First-principles data

crystal; space group; case; theory; remark; result
alpha-quartz SiO2; P3221; vacancy of Si next to interstitial H, charge -3, atom: O with 1 Si at 1.54 Å, 1.7 Å from the defect; r2SCAN; -; "ground-state q_Bader(O) -1.55 e; change in O Bader charge relative to the perfect crystal 0.07 e"
baddeleyite-type HfO2; -; nearest-neighbor Mg_Hf–Sn_Hf pair, charge 0, atom: O with 1 O at 1.49 Å, 1 Mg at 2.06 Å and 1 Hf at 2.20 Å, 2.1 Å from the defect; r2SCAN; -; "ground-state q_Bader(O) -0.74 e; change in O Bader charge relative to the perfect crystal 0.55 e"
sapphire (Al2O3); -; nearest-neighbor C_Al–C_O pair, charge -1; r2SCAN; -; "average Bader charge of 2 O atoms 1.9 Å from the defect center -1.41 e; Al Bader charge (one atom, 2.3 Å from the defect center) 2.47 e; Al Bader charge (one atom, 2.4 Å from the defect center) 2.49 e; Al Bader charge (one atom, 2.5 Å from the defect center) 2.49 e; average Bader charge of 3 O atoms 2.7 Å from the defect center -1.67 e; average Bader charge of 2 O atoms 2.8 Å from the defect center -1.66 e"
surface-hydroxylated m-ZrO2(-111) (4.5 OH_br/nm²); -; "surface O atom (bonded to 3 Zr; 2.8 Å below the surface's top heavy atom; one of 3 alike)"; r2SCAN on r2SCAN+rVV10 geometries; -; "Bader atomic charge q(O) in the electronic ground state -1.30 e; Bader charge on core-ionised O, counting the hole's positive charge -0.81 e"
ZrHfO4; Pc; nearest-neighbor F_O–V_Zr pair, polar orthorhombic phase, Hf and Zr in alternate (001) planes, charge -1, on the O site with 2 Hf at 2.04 to 2.13 Å and 1 Zr at 2.17 Å, atom: O with 1 O at 1.49 Å and 1 Hf at 2.12 Å, 1.7 Å from the defect; r2SCAN; -; "ground-state q_Bader(O) -0.63 e; change in O Bader charge relative to the perfect crystal 0.69 e"
uncovered (111) face of CoSi2 with a terminal silicon–cobalt–silicon trilayer; -; "O atom (bonded to C; one of 5 alike) of intact adsorbed Mo(CO)6, coverage 0.91 per nm²"; r2SCAN on r2SCAN+rVV10 geometries; at best metastable, as a reacted form is lower; "Bader atomic charge q(O) in the electronic ground state -1.13 e; Bader charge on core-ionised O, counting the hole's positive charge -0.71 e; core-hole-induced increase in the adsorbate's Bader electron count (overestimates CT) 0.79; initial-state O 1s CLS range over like atoms (max − min) 0.35 eV"
InGaZnO4; P2/m; vacancy of Zn next to interstitial H, Ga and Zn ordered in rows, charge -1, atom: O with 1 H at 0.98 Å and 3 In at 2.22 to 2.23 Å, 1.0 Å from the defect; r2SCAN; -; "ground-state q_Bader(O) -1.33 e; change in O Bader charge relative to the perfect crystal -0.05 e"
clean (10-10) surface of AlN; -; O atom (bonded to H and O, and to Al of the surface) of intact adsorbed H2O2, coverage 1.08 per nm²; r2SCAN on r2SCAN+rVV10 geometries; at best metastable, as a reacted form is lower; Bader atomic charge q(O) in the electronic ground state -0.89 e
wurtzite ZnO; P63mc; nearest-neighbor Mg_Zn–H_i pair, charge +1, atom: O with 1 H at 0.97 Å, 1 Mg at 2.00 Å and 2 Zn at 2.06 to 2.07 Å, 1.0 Å from the defect; r2SCAN; -; "ground-state q_Bader(O) -1.33 e; change in O Bader charge relative to the perfect crystal -0.06 e"
HfSiO4; I41/amd; point defect Sb_Hf, charge +1; r2SCAN; -; "average Bader charge of 4 O atoms 2.0 Å from the defect center -1.44 e; average Bader charge of 4 O atoms 2.2 Å from the defect center -1.46 e; average Bader charge of 2 Si atoms 3.0 Å from the defect center 3.18 e; average Bader charge of 4 Si atoms 3.6 Å from the defect center 3.19 e; Hf Bader charge (one atom, 3.6 Å from the defect center) 2.74 e"
c-In2O3; -; nearest-neighbor C_O–Ge_In pair, charge +3, on the In site with 6 O at 2.13 to 2.23 Å, atom: O with 1 C at 1.30 Å and 1 In at 2.19 Å, 1.3 Å from the defect; r2SCAN; -; "ground-state q_Bader(O) -1.26 e; change in O Bader charge relative to the perfect crystal 0.03 e"
clean (110) surface of tungsten; -; O atom (bonded to C, and to W of the surface) of intact adsorbed Mo(CO)6, coverage 0.88 per nm²; r2SCAN on r2SCAN+rVV10 geometries; at best metastable, as a reacted form is lower; "Bader atomic charge q(O) in the electronic ground state -1.14 e; Bader charge on core-ionised O, counting the hole's positive charge -0.76 e; core-hole-induced increase in the adsorbate's Bader electron count (overestimates CT) 0.87"
hexagonal La2O3; P-3m1; nearest-neighbor N_O–V_La pair, charge +2, on the O site with 4 La at 2.37 to 2.45 Å; r2SCAN; -; "O Bader charge (one atom, 5.5 Å from the defect center) -1.42 e; O Bader charge (one atom, 6.2 Å from the defect center) -1.41 e"
OH- and H-passivated Ge(100)-2×1 (one of each per dimer, OH lining one side of the row and H the other); -; "surface O atom (bonded to Ge, and to Si of the adsorbate; level with the adsorbate-free surface's top heavy atom) beside the adsorbed product of the step O-H* + SiH3(NiPr2) → O-SiH3* + HNiPr2, coverage 0.78 per nm²"; r2SCAN on r2SCAN+rVV10 geometries; the product may have lower forms; "Bader atomic charge q(O) in the electronic ground state -1.45 e; Bader charge on core-ionised O, counting the hole's positive charge -0.86 e"